DFT results

ZrTc2 (P63/mmc) / GGA-PBEsol / magnetic moment: 0.0 μB per atom
SrIn<sub>2</sub>O<sub>4</sub> (Fd-3m) / r²SCAN / magnetic moment: 0.0 μB per atom
ZrNb<sub>2</sub>Te<sub>6</sub> (C2/m) / r²SCAN+D4 / magnetic moment: 0.0 μB per atom
Ca2Pd3Ge (R-3m) / r²SCAN / magnetic moment: 0.0 μB per atom
K3Hg8In3 (Immm) / r²SCAN+rVV10 / magnetic moment: 0.0 μB per atom
Fe<sub>8</sub>Ni (I4/mmm) / GGA-PBEsol / magnetic moment: 2.2 μB per atom
SrZnSnSe<sub>4</sub> (Fdd2) / r²SCAN+rVV10 / magnetic moment: 0.0 μB per atom
Ta6Nb3Ru (P21/m) / r²SCAN / magnetic moment: 0.0 μB per atom
Ru3Al2Ge (Cmmm) / r²SCAN / magnetic moment: 0.0 μB per atom
PbNb<sub>12</sub>Se<sub>16</sub> (P-1) / r²SCAN+rVV10 / magnetic moment: 0.0 μB per atom
TaMn (Pm-3m) / GGA-PBEsol / magnetic moment: 0.0 μB per atom
Zr<sub>4</sub>C<sub>3</sub>O (C2/m) / r²SCAN / magnetic moment: 0.0 μB per atom
Sr<sub>3</sub>Nb<sub>2</sub>O<sub>8</sub> (R-3m) / HSEsol / magnetic moment: 0.0 μB per atom
HfTi2N3 (C2/m) / r²SCAN / magnetic moment: 0.0 μB per atom
Hg(SCN)<sub>2</sub> (C2/m) / optB86b-vdW / magnetic moment: 0.0 μB per atom
PaAl3 (P63/mmc) / r²SCAN / magnetic moment: 0.0 μB per atom
Re<sub>3</sub>B (Cmcm) / r²SCAN / magnetic moment: 0.0 μB per atom
SrRu<sub>2</sub>P<sub>2</sub> (I4/mmm) / r²SCAN / magnetic moment: 0.0 μB per atom
Zn4Fe4Rh3RuO16 (C2/m) / HSE / magnetic moment: 0.0 μB per atom
TaNb2Au (Cmmm) / r²SCAN / magnetic moment: 0.0 μB per atom
Zr2Ni6Si (C2/m) / r²SCAN / magnetic moment: 0.0 μB per atom
TaZn<sub>3</sub> (Pm-3m) / GGA-PBEsol / magnetic moment: 0.0 μB per atom
KGaSb<sub>4</sub> (Pnma) / r²SCAN / magnetic moment: 0.0 μB per atom
CuCd<sub>2</sub>GaS<sub>4</sub> (I-42m) / HSE / magnetic moment: 0.0 μB per atom